| compound | symmetry | case | functional | remark | result |
|---|---|---|---|---|---|
| Fe₅B₂(1 0 0) surface | Cmmm, no. 65 | 7.2 Å thick film | SOGGA | - | net magnetization 1.59 μ_B/atom |
| Sr₃HfV₂O₉ | P3̄m1, no. 164 | neutral O vacancy (next to 2 V), 30 atoms/cell | HISS | - | cell spin magnetic moment 6 μB; maximum local spin moment 1.526 μB |
| Hf₃AuCu₂Zn₃ | P31m, no. 157 | neutral Cu vacancy, 27-atom cell, chemical potentials of the pure elements | PET-OMat-S (machine-learned potential) | - | formation enthalpy 1.52 eV |
| Ti₅TaAl₆ | Cmmm, no. 65 | neutral Ti vacancy (next to 8 Al and 4 Ti), 36 atoms/cell | r2SCAN | - | average nearest-neighbor outward relaxation at the defect site -0.015 Å; max. displacement of host atoms 0.047 Å |
| FeCo₂Al₃(1 1 0) surface | P4/mmm, no. 123 | 4.0 Å thick film | PBEsol+DMFT | - | largest screened d-shell local moment in the paramagnetic phase 1.714 μB; largest instantaneous d-shell magnetic moment 2.237 μB |
| cubic Ti₃Sb | - | - | r2SCAN | - | near-Fermi-level density of states (DOS, window half-width ≈ 0.4 eV) 1.405 states/eV per atom |
| delta-Pd2Al3 | P-3m1 | Ag substituting for Pd, 5.56% Ag | r2SCAN+rVV10 | - | near-Fermi-level density of states (DOS, window half-width ≈ 0.4 eV) 0.221 states/eV per atom |
| CsAlTe₂ | C2, no. 5 | - | r2SCAN | - | calculated widest gap in the density of states around EF 2.574 eV; calculated HOMO-LUMO gap 2.574 eV |
| Lu₂Sc₂HfN₄ | Cm, no. 8 | - | PBEsol | - | atomic volume 13.4 Å³ per atom |
| nickel(II) orthosilicate | Fd3̄m, no. 227 | W-for-Ni substitution, with 25% tungsten | r2SCAN | doubtful: differences from other cells or methods may come from unequal k-meshes, smearings or other settings | maximum local spin moment 1.618 μB |
| Ta₄CoP | P4/mcc, no. 124 | neutral Co vacancy, 24-atom cell, chemical potentials of the pure elements | MACE-MPA-0 (machine-learned potential) | - | formation enthalpy 2.53 eV |
| PdAg₂ | Pnma, no. 62 | - | LDA | - | near-Fermi-level density of states (DOS, window half-width ≈ 0.4 eV) 0.366 states/eV per atom |